DFT results

(112) surface of tetragonal (P42/nmc) Hf0.5Zr0.5O2, indexed on the primitive cell, with water at a chemical potential of -1.0 eV from a free molecule's energy at 0 K, lowest termination found
functional: r²SCAN+rVV10
remark: not checked against measurements
water coverage: 8.2 H2O per nm²

(110) surface of non-polar orthorhombic (Pbcn) HfO2, with water at a chemical potential of -1.0 eV from a free molecule's energy at 0 K, lowest termination found
functional: r²SCAN+rVV10
remark: not checked against measurements
water coverage: 5.1 H2O per nm²

the (001) surface of monoclinic (P21/c) ZrO2, with water at a chemical potential of -1.0 eV from a free molecule's energy at 0 K, lowest termination found
functional: r²SCAN+rVV10
remark: not checked against measurements
water coverage: 7.4 H2O per nm²